According to optB88-vdW//rev-vdW-DF2, CH2CH(CH)O adsorbed on the Mo (111) facet (remark: the same calculation in rev-vdW-DF2 missed its lab check) has a formation energy (against CH4(g), H2O(g) and H2(g)) of 1.89 eV.
According to r2SCAN-D4//ωB97X-D3(BJ), the gas-phase reaction e + SeH(SiH3) → Se(SiH3) + H⁺ + 2e (remark: not checked against measurements) has a thermochemical threshold energy at 0 K of 16.82 eV.
According to r2SCAN+rVV10, the etch step (*N)3SiF + HF(g) + NH3(g) → (*N)2SiF2 + *NH + NH3(g) (HF breaking the Si-N back bond, with NH3 as the proton's relay) on NH2/NH-terminated a-Si3N4 (4.3 NH2 nm⁻², 4.3 NH nm⁻²) (reacting Si: initial d(Si-F) = 1.60 Å, d(Si-N) = 1.73, 1.76, 1.78 Å, 1.73 Å bond broken, 1.16 nm² supercell) (remark: one patch of a glass that a learned potential made; one site of one small amorphous model; other bonds change too; the surface is metastable, as it has a lower form) has a zero-point correction to the activation barrier (from the adsorbed state) of 0.02 eV and a zero-point correction to the transition-state energy (relative to the separated reactants) of 0.17 eV.
At the HISS level, H interstitial in amorphous Ga-Zn-O (Ga:Zn = 1:1) (162-atom cell, configuration 4, Fermi energy at the conduction band edge, ½H2 reference) (remark: a learned potential made the glass; the activation energy is too high, to judge by measurements; the highest saddle's energy is only estimated) shows a lowest formation energy plus long-range migration barrier (charge +1) of 1.34 eV.